Computed values

formula; space group; functional; basal-plane hole effective mass [mₑ]; mh* (∥ c) [mₑ]
FrKNaBi; P-3m1; r²SCAN+rVV10; 2.0; 4.5